{"formula": "a-InGaZnO4 at a low density of 4.75 g/cm³", "case": "Ga atom (bonded to 4 O; 3.39 Å from the defect) at an O vacancy holding two H (charge 0; as two H on metals; the missing O was bonded to 1 In and 3 Zn; nearest metals Zn at 1.8 Å, In at 1.9 Å, Zn at 2.0 Å, Zn at 3.2 Å and Zn at 3.2 Å)", "xc": "HSE06 on r2SCAN geometries", "remark": "such values missed their lab check; a learned potential made the glass; includes a lasting rearrangement of the glass", "quadrupole coupling C_Q of ⁷¹Ga [MHz]": 15.5}